First-principles data

Crystal	Theory	Equilibrium charge state at midgap [e]
Mg_S in free-standing monolayer 2H-WS₂	rev-vdW-DF2	0.00